When Ba2NiPtGe6 [Amm2, No. 38] is calculated with DFT (r2SCAN), the atomic volume is 20.9 A^3/atom.
We ran DFT (r2SCAN) on substitutional Ag on the Cd site in CdAl2SnO6 [P-3m1, No. 164] (1 in 4) and found that its substitution energy E_sub is 2.82 eV.
We ran hybrid DFT (HSE06) on substitutional Al on the Si site (site 3 of 10) in Si5C [Cm, No. 8] (1 in 30) (remark: doubtful: it includes the strain energy of another functional's geometry) and found that its substitution energy E_sub is 0.06 eV.
We ran vdW-DF2 on the (0001) surface plane of Na3Bi (sodium bismuthide) [P-3c1, No. 165] (14.4 Å film) (remark: doubtful: it includes the strain energy of another functional's geometry) and found that its surface energy γ is 0.26 J/m².
When substitutional Sr on the Sc site in AlB2-type scandium diboride (25% Sr) is calculated with DFT-PBEsol, the density of states N(E) averaged over approximately E_F ± 0.4 eV is 0.361 states/eV per atom.
We ran r2SCAN+SOC on Ti substituting for Nb (11-fold site) in Nb5Si3 [Fmmm] (1 in 20) and found that its density of states N(E) averaged over approximately E_F ± 0.4 eV is 0.368 states/eV per atom.
We ran BEEF-vdW on ScHfIrCu [F-43m, No. 216] and found that its density of states N(E) averaged over approximately E_F ± 0.4 eV is 0.684 states/eV per atom.
We ran r2SCAN+SOC on a HfPt7(100) slab [I4/mmm, No. 139] (3.9 Å film) and found that its work function Φ is 5.29 eV.
When MgAg8In2 [C2/m, No. 12] is calculated with DFT (LDA), the calculated bandgap is 0.00 eV.
We ran M11-L on the neutral La vacancy in La4Ge3 [I-43d, No. 220] (28-atom cell) (remark: doubtful) and found that its density of states N(E) averaged over approximately E_F ± 0.4 eV is 0.753 states/eV per atom.
When the neutral Pt vacancy (next to 3 Se and 3 Te) in TiPt2Se3Te3 [P3m1, No. 156] (36-atom cell, from the pure elements) is calculated with r2SCAN+D3(BJ), the E_f is 2.84 eV.
We ran DFT (LDA) on Fe substituting for Ru in VRu2Ga [Fm-3m] (1 in 16) and found that its density of states N(E) averaged over approximately E_F ± 0.4 eV is 0.373 states/eV per atom.
When a Cs3AgF4(100) slab [Immm, No. 71] (8.1 Å film) is calculated with HISS, the electron affinity χ is 0.80 eV.
When a Pb4SnSe2Te3(010) slab [Imm2, No. 44] (9.5 Å film) is calculated with hybrid DFT (HSE06), the electron affinity χ is 3.59 eV.
When Au substituting for Fe in Sc2FeCo3 [R-3m] (1 in 4) is calculated with PBEsol+DMFT, the long-time d-shell moment in the paramagnet (maximum over sites) is 1.172 μ_B and the instantaneous d-shell moment (maximum over sites) is 2.090 μ_B.
We ran DFT-PBEsol on substitutional Fe on the Ru site (site 1 of 2) in Ba4Ru3O10 [Cmce, No. 64] (1 in 6) and found that its density of states N(E) averaged over approximately E_F ± 0.4 eV is 0.524 states/eV per atom, its electron spin polarization in an energy window around E_F is -6.98 % and its largest local magnetic moment (spin contribution) is 1.148 μ_B.
We ran DFT-PBEsol on Ag5Se [P-62m] and found that its lattice parameter a is 5.041 angstrom, its unit cell dimension c is 4.708 angstrom, its theoretical density is 9.911 g/cm^3, its average nearest-neighbor distance is 2.888 angstrom and its min. internuclear distance is 2.884 angstrom.
When a neutral Sn-on-Pt antisite (next to 3 Lu and 6 Sn) in LuPtSn [P31m] (27-atom cell, from the pure elements) is calculated with r2SCAN+D3(BJ)-ATM+SOC (remark: doubtful: it includes the strain energy of another functional's geometry), the E_f is 3.17 eV.
When neutral Al on the Ga site in Hf2GaAl3 [R-3m, No. 166] (24-atom cell, from the pure elements) is calculated with DFT (r2SCAN), the E_f is 0.01 eV.
We ran optB88-vdW on the neutral Ca vacancy (4-fold site) in Ca5Ge3 [I4/mcm, No. 140] (32-atom cell) (remark: doubtful: the average over energy may be far from the value at the Fermi level itself, and can even change the other way) and found that its density of states N(E) averaged over approximately E_F ± 0.4 eV is 0.598 states/eV per atom.
When substitutional Se on the I site in Cs2ScTlI6 [R-3, No. 148] (1 in 18) is calculated with hybrid DFT (HSE06), the calculated largest E_g near the Fermi energy is 1.641 eV, the calculated energy of the lowest unoccupied state relative to the highest occupied state is 1.232 eV, the total spin moment per cell is 1 μ_B and the largest local magnetic moment (spin contribution) is 0.387 μ_B.
When Se substituting for S (site 2 of 2) in MgCd2S3 [Immm] (1 in 15) is calculated with DFT (r2SCAN), the substitution energy E_sub is 0.33 eV.
We ran HSEsol on AgRh5Co6Al4 [Cm] and found that its calculated bandgap is 0.00 eV.
We ran HSE06+D3 on a sheet of Hf3S4Se2 [P31m] (2 layers) and found that its cleavage energy is 0.25 J/m².